Calculated properties

Within r²SCAN, the (010) surface of ZrGeSi in Cmcm is found to have a surface energy of 1.79 J/m². The (0001) surface of CsY2ThAs2Te2 in R-3m was studied in r²SCAN, where its surface energy equals 0.37 J/m². The (130) surface of PdRb2Cs2Te2Cl2 in Cmmm was studied in r2SCAN+rVV10, where its surface energy equals 0.39 J/m². The (22-1) surface of OsPr6Cs4I13 in C2/m was studied in r2SCAN+rVV10, where its surface energy equals 0.24 J/m². The (110) surface of Zn2PtTa4 in Cmmm was studied in r²SCAN, where its surface energy equals 2.51 J/m². The (021) surface of Cu2SiTe3 in Cmc21 was studied in r²SCAN (remark: may be polar), where its surface energy equals 0.34 J/m². Within r²SCAN, the (11-20) surface of Nd3Rb3SeS5 in P63 is found to have a surface energy of 0.49 J/m². Within r²SCAN, the (001) surface of FeRh in P4/nmm is found to have a surface energy of 1.87 J/m². The (1-10) surface of CaSrBaLi4Si2N6 in P1 was studied in r²SCAN, where its surface energy equals 0.86 J/m². The (010) surface of PdTi15Sn4O40 in P-1 was studied in r²SCAN, where its surface energy equals 1.09 J/m². The (11-22) surface of Ga2Gd in P6/mmm was studied in r²SCAN, where its surface energy equals 1.25 J/m². The (101) surface of CuBiBr4 in I41/a was studied in r²SCAN, where its surface energy equals 0.06 J/m². The (110) surface of HgIrZr in Cmcm was studied in LDA, where its surface energy equals 1.79 J/m². The (312) surface of InAuZn14S16 in I-42m was studied in r²SCAN (remark: may be polar), where its surface energy equals 0.73 J/m². Within r²SCAN, the (211) surface of AlYGeO5 in Pbam is found to have a surface energy of 1.53 J/m². Within r²SCAN, the (101) surface of AgIn23Sb8S48 in Pm is found to have a surface energy of 0.16 J/m². Within r2SCAN+rVV10, the (110) surface of InCuSi2P4 in I-42m (remark: may be polar) is found to have a surface energy of 1.02 J/m². The (001) surface of SiO2 in C2/m was studied in r²SCAN, where its surface energy equals 0.03 J/m². When SiO2 (amorphous) is measured, the mean surface energy is 0.27 J/m² (surface enthalpy). Within r²SCAN, the (100) surface of Cu28SiO4 in P-43m is found to have a surface energy of 1.20 J/m². The (001) surface of LaSb3S6 in P21/m was studied in r2SCAN+rVV10, where its surface energy equals 0.28 J/m². Within r²SCAN, the (10-17) surface of Sn4CuPt2 in R-3m is found to have a surface energy of 0.80 J/m². Within r²SCAN, the (021) surface of Sn2LaSe2I3 in Cmcm is found to have a surface energy of 0.09 J/m². The (100) surface of ZnBeTe2 in P-4m2 was studied in r²SCAN, where its surface energy equals 0.36 J/m². The (01-12) surface of ReTi4Mg3N8 in R-3m was studied in r²SCAN, where its surface energy equals 1.22 J/m².